Calculated properties

At the rVV10 level, 1T-NbTe2 (pressure: 2 GPa) shows a density of states within about 0.2 eV of the Fermi energy of 0.705 states/eV per atom and a mean magnitude of the group velocity on the Fermi surface of 4.210 10⁵ m/s.